Computed values

Calculations on substitutional iridium on the gallium site in β-gallium sesquioxide (charge +1, spin 1/2, on the Ga site with 6 O at a mean 2.00 Å, about Cs symmetry, nucleus: Ga with 4 O at 1.82 to 1.88 Å, 3.37 Å from the atom with the most spin, mean of 2 alike) with DD-PBE0 on HSE06 geometries (remark: the sign means little, as η is near 1) yield a ⁶⁹Ga quadrupole coupling constant of -21.5 MHz. With r2SCAN on HSE06 geometries, we obtain for substitutional niobium on the gallium site in wurtzite gallium mononitride (charge +1, spin 1/2, about C1 symmetry, nucleus: Ga with 4 N at 1.94 to 1.97 Å, 3.29 Å from the atom with the most spin) a ⁶⁹Ga quadrupole coupling constant of 8.81 MHz and a spin-up minus spin-down electron count in the atom's Voronoi cell of 0.012 electrons.